An O atom (in C3H6O2; bonded to H and C) of reacted EtCOOH (inserted into a surface Si-Si bond) on silicon (100) surface in the 2×1 reconstruction with one chlorine atom bonded to each dimer atom (coverage 0.85 per nm²) was studied in r2SCAN ΔSCF on r2SCAN+rVV10 geometries (remark: not checked against measurements; other products may be lower), where its core-level O 1s binding-energy shift (relative to O bonded to H and C in gaseous EtCOOH) equals -1.72 eV, its initial-state part of the O 1s shift (relative to O bonded to H and C in gaseous EtCOOH) equals 0.58 eV and its final-state (screening) part of the O 1s shift (relative to O bonded to H and C in gaseous EtCOOH) equals -2.30 eV.
Within rev-vdW-DF2, the dissociation of adsorbed CH<sub>3</sub>CH<sub>2</sub>C(O)CHCHCHCHCH into adsorbed CH<sub>3</sub>CH<sub>2</sub>C(O)CHCHCCHCH and H on Mo(110) (remark: this method missed its lab check) is found to have an intrinsic activation energy of the surface step, from the adsorbed reactant of 0.40 eV.
The reaction O-H* + MoCl5 → O-MoCl4* + HCl at a full inhibitor layer of (dimethylamino)trimethylsilane (bound by SiMe3(NMe2) + H* → SiC3H9* + C2H7N; 3.9 per nm²) on amorphous Ta2O5 with 4.7 OH per nm² (1.27 nm² cell, gas at 10 Pa) was studied in transition-state theory on optB88-vdW//r2SCAN+rVV10 (remark: not checked against measurements; a surface atom is drawn up, over an unknown barrier; from a constrained structure, not a true saddle; one patch of a glass that a learned potential made; the final products' energy is unknown; the slab has a lower form; with estimated vibrations), where its log10(net TOF / s⁻¹) at 250 °C, without competing reactions equals -34.7, its log10(net TOF / s⁻¹) at 400 °C, without competing reactions equals -27.1 and its log10(net TOF / s⁻¹) at 550 °C, without competing reactions equals -22.2.
A surface Zr atom (bonded to 6 O, and to F of the adsorbate; 1.2 Å below the adsorbate-free surface's top heavy atom) beside reacted F2 (split into 2 × F (on Zr)) on clean monoclinic ZrO<sub>2</sub>(-111) surface (coverage 0.75 per nm²) was studied in r2SCAN ΔSCF on r2SCAN+rVV10 geometries (remark: its lab check passed, but had no case like this; its calibration, in a metal, may not carry over; other products may be lower; less sure for a transition metal in a compound), where its Zr 3d5/2 core ionization energy (relative to the vacuum level of the surface with no adsorbate, calibrated using one experimental peak) equals 187.11 eV.